Calculated properties

crystal  space group  functional  result
CsTa2O5F  I-4m2  HSE06  computed bandgap energy 5.1 eV
Ta₂MgN  P6₃/mmc, #194  r2SCAN  bulk modulus 147 GPa
Ir₂RuPdTe₈  P1̄, #2  r2SCAN+rVV10  formation enthalpy -0.3 eV atom⁻¹
WNb₄Sb₄O₁₉  Cc, #9  r2SCAN  mass density 5.93 g cm⁻³; formation energy with respect to competing phases 7 meV/atom; cohesive energy (E_coh) 5.79 eV atom⁻¹